Calculated properties

1. boundary diffusion of Sb in fcc Ir along the Σ11 (113)[1-10] symmetric tilt boundary: PBEsol (remark: the same calculation in r2SCAN missed its lab check) activation energy for diffusion along [1-10] (including any defect formation energy) 2.71 eV, activation energy for diffusion along [33-2] (including any defect formation energy) 3.93 eV, minimum activation energy over directions, referenced to bulk diffusion -1.38 eV, E_a,gb(min) − E_a,bulk + ΔE_seg -2.03 eV
2. α-cristobalite SiO2(101) with a single-silanol density of 4.9 nm⁻², band of the antisymmetric deformation of CH3 bonded to Si (6 modes per cell) at the reacting site before the step O-SiMe3* + GaMe3 → O-GaMe2* + SiMe4 (earlier: SiMe3(NMe2) binds at O-H and loses NMe2 as HNMe2), 1.6 nm² cell: r2SCAN+rVV10 (remark: such values missed their lab check in r2SCAN+rVV10) harmonic wave number of the lowest-energy mode in the band 1434 cm⁻¹, highest harmonic frequency in the band 1465 cm⁻¹, harmonic vibrational frequency for an electric field normal to the surface 1460 cm⁻¹, ν̃_harm for in-plane polarised light 1449 cm⁻¹
3. gaseous NiCl(OH), name: chloro(hydroxo)nickel: binary-encounter-Bethe (BEB) theory on Hartree-Fock orbitals with an ωB97M-V threshold (remark: not checked against measurements) electron-impact ionisation rate coefficient for Maxwellian electrons at kT = 2 eV 1e-16 m³/s, electron-impact ionisation rate coefficient for Maxwellian electrons at kT = 3 eV 1.1e-15 m³/s, electron-impact ionisation rate coefficient for Maxwellian electrons at kT = 5 eV 8.1e-15 m³/s
4. monoclinic ZrO2 (space group P21/c), defect pair of N replacing O and Sc replacing Zr, charge +1, spin 1/2, on the O site with 3 Zr at a mean 2.09 Å, about C1 symmetry, nucleus: O with 3 Zr at 2.06 to 2.13 Å, 2.75 Å from the atom with the most spin: HSE06 ¹⁷O Fermi contact term -8.32 MHz, axial component of the ¹⁷O hyperfine tensor, (A∥ − A_iso)/2 -4.32 MHz, ¹⁷O C_Q -0.87 MHz, nuclear quadrupole coupling asymmetry η 0.28, spin density integrated over the atom's Voronoi cell 0.025 electrons, net s-electron spin within the atom's projector augmented-wave sphere 0.001 electrons
5. amorphous oxide with a metal composition of In:Ga:Zn = 3:1:1, O atom (bonded to 3 In and 1 Zn; 2.56 Å from the defect) at interstitial H (charge +1; as a hydroxyl; nearest metals Zn at 2.4 Å, Zn at 2.4 Å, In at 2.7 Å, In at 2.9 Å and Ga at 3.0 Å): r2SCAN (remark: not checked against measurements; a learned potential made the glass; without the cell's charged background, about 0.2 eV higher per unit of positive charge; with the core hole its sign may differ) initial-state O 1s core-level shift (CLS) from the mean O binding energy in the defect-free film -0.06 eV, initial-state O 1s core-level binding energy shift relative to the same atom in the defect-free structure 0.00 eV
6. a-Al2O3/a-InGaZn4O7 stack, model's 2 O atoms bonded to two Al and one Ga in the amorphous Al2O3 in a stack: PBEsol on HSE06 geometries (remark: atoms' shifts narrowly missed their lab check; one small model of the interface) average initial-state binding-energy shift ΔE_B of the O 1s level from its mean in the interior of the amorphous Al2O3 0.89 eV, min. initial-state O 1s CLS (vs. a-Al2O3 interior average) 0.79 eV, highest initial-state O 1s binding energy shift with respect to the average inside the a-Al2O3 0.99 eV
7. F-decorated V_O near the interface between the (001) face of monoclinic HfO2 and amorphous SiO2, 0.6 Å into the amorphous SiO2 from interface 1: HSE06 (remark: one site in one model; not checked against measurements) passivation reaction energy (negative if exothermic) exchanging atoms with F2 molecules (Fermi level at mid-gap of monoclinic HfO2) -3.90 eV, passivation reaction energy (negative if exothermic) from HF, releasing 1/2 H2 (Fermi level at mid-gap of monoclinic HfO2) -0.99 eV
8. N2 on C6H6-precovered Mo(110) (1.7 C6H6/nm²), 1.75 nm² cell: optB88-vdW//rev-vdW-DF2 (remark: the same calculation in rev-vdW-DF2 missed its lab check on clean surfaces; the clean surface's cell may differ in width) shift in adsorption energy vs. the clean surface (positive if weaker) -0.03 eV
9. 1T-HfS2 (space group P-3m1), Gd on Hf's site: r2SCAN+rVV10 Bader charge of the Gd atom in charge state -1 1.87 e
10. reaction RhF6* → RhF5* + F* on Si-terminated MnP-type RhSi(011) (axes b < a < c) precovered with 3.8 N(CH3)2 per nm², 1.58 nm² cell: harmonic transition-state theory on optB88-vdW//rev-vdW-DF2 (remark: the same calculation in rev-vdW-DF2 missed its lab check on clean surfaces' barriers; the layer rearranges into a higher form than its reference, and a lower one may exist; any barrier to entering the layer is left out; may be too fast, as any rise to the separated fragments isn't counted) decadic logarithm of the reactive sticking coefficient at 300 °C in the absence of blocking by the layer 0.0
11. a free-standing (111) film of 6 cation layers cut from polar orthorhombic (Pca21) ZrO2, polar axis c, with 1 × (OH⁻ added on the positive face and H⁺ added on the negative face), doped with 2 La for Zr and 1 O vacancy per 46 Å² cell, dopants in the outermost cation layer at the polarization's positive face: PBEsol on r2SCAN+rVV10 geometries (remark: the same calculation in r2SCAN+rVV10 missed its lab check; the doped film is only metastable with the dopants in the middle) energy change on moving La from the middle of the film to the given site (negative if favorable) -1.304 eV per La
12. elementary step Al(CH3)3* → Al(CH3)2* + CH3* on NiAl(110) (Al/Ni termination) precovered with 1.2 N,N'-diisopropylacetamidinate per nm², 1.64 nm² cell, iPr-amd: N,N'-diisopropylacetamidinate: RPBE//rev-vdW-DF2 (remark: the saddle has no imaginary mode on a rigid slab) reverse reaction barrier with respect to separately adsorbed products 1.01 eV
13. zinc-blende ZnS(110), with one H2S for each top Zn, a third of them split into SH and H, band of the S-H stretch of weakly hydrogen-bonded SH2 bonded to Zn (the 3rd highest in wavenumber of 3 such; 2 modes per cell) at the reacting site before the step S-H* + SiMe3(NMe2) → S-SiMe3* + HNMe2, 1.2 nm² cell: rev-vdW-DF2 (remark: not checked against measurements) I_IR per cell (E ⊥ surface) 1.3 km/mol
14. gaseous SeCl(NiPr2), name: chloro(diisopropylamido)selenium: ωB97M-V without VV10//ωB97X-D3(BJ) (remark: not checked against measurements) mean static electronic polarizability volume α′ 18.8 Å³
15. bilayer of H-WSTe (S-W-Te from the bottom) on H-WSTe (Te-W-S from the bottom) in AbA BaB stacking, sites lettered from the bottom, anions in capitals: rev-vdW-DF2 (remark: not checked against measurements) valence band edge referenced to the upper vacuum level -3.870 eV, conduction band edge E_c relative to the vacuum level on the upper side -3.348 eV
16. sapphire (Al2O3), defect pair of Zn replacing Al and a missing O atom, in its lowest form at each charge: DD-r2SCAN (remark: not checked against measurements) E(−1/0) - E_VBM 5.17 eV, pressure derivative of the (0/-1) level position above the valence-band maximum -3 meV/GPa, pressure dependence of the (0/-1) level depth below E_C, d(E_C − E_T)/dP 53 meV/GPa
17. Mg in place of one N atom 4.8 Å below the N-terminated ε-TaN(10-11) surface: rev-vdW-DF2 (remark: this method missed its lab check on pure metals; metastable, as a structure with a displaced host atom lies over 1 eV lower) energy to substitute Mg for N, with Mg from Mg(s) and N released as gaseous NH3 minus 3/2 H2 10.01 eV
18. a Si dangling bond (backed by two O and one Si) with added SH near the interface of SiO2 on Si(001) (model 2), 0.9 Å into the amorphous SiO2 from interface 1: HSE06 (remark: one site in one model; shallow levels aren't counted; a lower structure may be missing; its depth differs with its charge) charge state of lowest formation energy over the whole Si band gap 0.00 e
19. BN, struck B lattice atom, hexagonal BN structure, bonded to 3 N, 192-atom cell at 0 K, at r2SCAN+rVV10's lattice, kicked about 3° off [0001], 88° from pointing at a bonded neighbour, on a line that passes 0.2 Å from the N atom 3.2 Å ahead, one trajectory after a recoil of 39.1 eV: r2SCAN molecular dynamics distance of the primary knock-on atom (PKA) from its initial position at 22.97 fs 2.17 Å, distance of the primary knock-on atom (PKA) from its initial position at 34.95 fs 1.48 Å, distance of the primary knock-on atom (PKA) from its initial position at 50.59 fs 0.26 Å, distance of the primary knock-on atom (PKA) from its initial position at 76.27 fs 0.44 Å, distance of the primary knock-on atom (PKA) from its initial position at 114.59 fs 0.55 Å, distance of the primary knock-on atom (PKA) from its initial position at 171.14 fs 0.79 Å
20. amorphous oxide with a metal composition of In:Ga:Zn = 4:1:1, O atom (of a hydroxyl; neighbours In at 2.11 Å (which has 6 O), In at 2.29 Å (6 O), In at 2.38 Å (6 O); H at 0.980 Å; 0.98 Å from the defect) at interstitial H (charge +1; as a hydroxyl; nearest metals In at 2.4 Å, In at 2.6 Å, In at 2.7 Å, Ga at 2.8 Å and Ga at 2.8 Å), 1 eV broadening, energy scale calibrated to ZnO's measured peak: r2SCAN with half a core hole (remark: not checked against measurements; a learned potential made the glass; includes a lasting rearrangement of the glass) O K-edge absorption cross section at the 1st of 2 peaks 0.70 Mb, absolute height of the 2nd of 2 peaks in the oxygen K-edge absorption spectrum 1.52 Mb
21. isolated Mn adatom at the A-type step (square microfacet) of Pt(111): RPBE (remark: the same calculation in r2SCAN+rVV10 missed its lab check on barriers) hop barrier on the terrace at the top of the step 0.148 eV, E_a for hopping along the step foot 0.538 eV, downhill hopping barrier across the step, from the upper edge 0.338 eV, Ehrlich–Schwoebel barrier for hopping (step-descent saddle energy minus terrace saddle energy) 0.193 eV, descent saddle-point energy for the exchange mechanism, relative to the upper-edge adsorption site 0.378 eV, E_ES (exchange), descent saddle relative to terrace saddle 0.233 eV
22. transition state of the gas-phase protolysis W((CH3)3CN)2(N(CH3)2)2 + HCOOH → W((CH3)3CN)2(N(CH3)2)(HCOO) + HN(CH3)2, singlet path: ωB97X-D3(BJ) unsigned imaginary frequency ν_i 106 cm⁻¹, overall charge on the first reactant's atoms by Hirshfeld (stockholder) partitioning 0.11 e
23. penetration of atomic boron into the silicon-terminated (021) surface of ZrSi2, axes c < a < b, 1.6 B atoms/nm², from its most stable site on the surface to that up to 2.58 Å deep: r2SCAN+rVV10 on rescaled rev-vdW-DF2 geometries (remark: not checked against measurements; the saddle leads to a state with a displaced host atom) zero-point-exclusive overall barrier height 1.44 eV
24. O vacancy at the 180° domain wall on (010) in polar orthorhombic (Pca2₁) HfO2, with the tetragonal pattern kept and the polar layers in register, at -1% biaxial strain across the polar axis, charge 0, defect at (0.25, 0.25, 0.25) of the non-polar parent's cell, 4-fold O site, one defect per 53 Å² of wall, wall moving with oxygen staying in its cation tetrahedron: PBEsol on r2SCAN+rVV10 geometries (remark: not checked against measurements) domain-wall step barrier through the defect, easier direction 0.147 eV, migration barrier for the domain-wall step through the defect, harder direction 0.247 eV, overall energy barrier for the domain wall to pass the defect, easier direction 0.268 eV, overall energy barrier for the domain wall to pass the defect, harder direction 0.268 eV, clean-wall barrier for an equal wall area 0.182 eV